Simulation summary

At the SG4 level, CaLaZnNbO6 (P1) shows a computed direct gap E_g,dir of 3.238 eV.